Simulation summary

PBEsol predicts that tetragonal CaNiO2 (P4/mmm) (pressure: 12 GPa) has a density of electronic states g(E) within roughly 0.2 eV on either side of the Fermi level of 0.574 states/eV per atom, a Fermi-surface average of vF of 2.460 10⁵ m/s and a largest atomic spin magnetic moment of 0.297 Bohr magnetons.
optPBE-vdW gives PdAg2Se (Cmcm) (on the lattice of PdAg2S) a density of electronic states g(E) within roughly 0.2 eV on either side of the Fermi level of 0.145 states/eV per atom.
v2-sregTM predicts that orthorhombic AgSn2Te3 (Immm) has a density of electronic states g(E) within roughly 0.2 eV on either side of the Fermi level of 0.395 states/eV per atom.
BLYP gives tetragonal TaRhAuZn (I-4m2) a density of electronic states g(E) within roughly 0.2 eV on either side of the Fermi level of 0.947 states/eV per atom and a Fermi-surface average of vF of 2.274 10⁵ m/s.
r2SCAN predicts that Y3AgO (P4/mbm) (on the lattice of Y3CuO) has a density of electronic states g(E) within roughly 0.2 eV on either side of the Fermi level of 0.631 states/eV per atom.
PBEsol gives tetragonal NaAg2GeSi (I4mm) (with the lattice vectors of SrAg2GeSi) a density of electronic states g(E) within roughly 0.2 eV on either side of the Fermi level of 0.440 states/eV per atom.
rMS-RPBEl predicts that MgMnCuPt (F-43m) (remark: not the ground state) has a density of electronic states g(E) within roughly 0.2 eV on either side of the Fermi level of 0.442 states/eV per atom, a Fermi-surface average of vF of 7.404 10⁵ m/s, a spin polarisation of the electronic states near the Fermi level of -25.39 % and a largest atomic spin magnetic moment of 3.980 Bohr magnetons.
r2SCAN predicts that hexagonal Au2InGa2 (P63/mmc) (+3% strain along [0001], no Poisson relaxation) has a density of electronic states g(E) within roughly 0.2 eV on either side of the Fermi level of 0.316 states/eV per atom, a ΔE vs. the undeformed cell of 8.844 meV/atom and an applied uniaxial stress (σ > 0 for tension) of 4.589 GPa.
r2SCAN gives triclinic PdAlCl6 (P-1) (remark: doubtful: the average over energy may be far from the value at the Fermi level itself, and can even change the other way) a density of electronic states g(E) within roughly 0.2 eV on either side of the Fermi level of 0.655 states/eV per atom.
LDA gives hexagonal InPbSb (P63mc) a density of electronic states g(E) within roughly 0.2 eV on either side of the Fermi level of 0.397 states/eV per atom.
TM predicts that orthorhombic SrNiPb2 (Cmcm) has a density of electronic states g(E) within roughly 0.2 eV on either side of the Fermi level of 0.620 states/eV per atom.
PBEsol gives tetragonal TaRu (P4/mmm) (uniaxial strain ∥ [001]: -1.5%) a density of electronic states g(E) within roughly 0.2 eV on either side of the Fermi level of 0.995 states/eV per atom, a Fermi-surface average of vF of 4.816 10⁵ m/s, a ΔE vs. the undeformed cell of 1.961 meV/atom and an applied uniaxial stress (σ > 0 for tension) of -2.702 GPa.